1. a-InGaZnO4 at a low density of 4.75 g/cm³, In atom (bonded to 5 O; 3.20 Å from the defect) at interstitial H (charge +1; as a hydroxyl; nearest metals Ga at 2.4 Å, Ga at 2.6 Å, Zn at 2.7 Å, Zn at 2.9 Å and In at 3.2 Å): r²SCAN (remark: not checked against measurements; a learned potential made the glass; without the cell's charged background, about 0.2 eV higher per unit of positive charge; with the core hole its sign may differ) initial-state indium 1s core-electron binding energy minus its mean value in the film without defects 0.01 eV, change in the atom's initial-state In 1s binding energy on introducing the defect 0.17 eV